| crystal | symmetry | case | theory | result |
|---|---|---|---|---|
| NaCsTa<sub>2</sub>S<sub>4</sub> | P-3m1, trigonal | - | PBEsol | elastic modulus C<sub>33</sub> 155.3 GPa; elastic modulus C<sub>44</sub> 43.20 GPa; Voigt-Reuss-Hill Poisson ratio ν<sub>VRH</sub> 0.239; longitudinal wave velocity of the polycrystalline aggregate 4.676 km s⁻¹; shear sound speed (polycrystalline) 2.739 km s⁻¹; elastic-constant Debye temperature T<sub>D</sub> 336.2 K |
| GeSiC | P3m1, trigonal | P = 3 GPa | LDA | density of states N(E) averaged over approximately E<sub>F</sub> ± 0.2 eV 0.190 states/eV per atom |